DFT results

We ran r²SCAN on Sr2Pd3Sn4 (Fmmm) and found that its bare conduction-electron plasma energy E$_p$ is 3.85 eV, its minimum unscreened plasma energy over polarizations is 3.48 eV, its ħω of the lowest plasmon is 12.24 eV, its −Re(ε)/Im(ε) at a wavelength of 633 nm is 0.24, its solar absorptivity of the opaque material is 40 % and its T$_{vis}$ of a 10 nm film is 25 %.